Computed values

Calculations on Cd on a lattice site in elemental silicon (charge -1, spin 1/2, about Cs symmetry, nucleus: Si with 3 Si at 2.32 to 2.33 Å and 1 Cd at 2.61 Å, with the most spin) with r2SCAN on HSE06 geometries (remark: sensitive to the k-mesh; the isotropic part lacks core polarization) yield an isotropic ²⁹Si hyperfine parameter A_iso of -121 MHz and an A_dip(²⁹Si) (A∥ = A_iso + 2A_dip) of -40.1 MHz.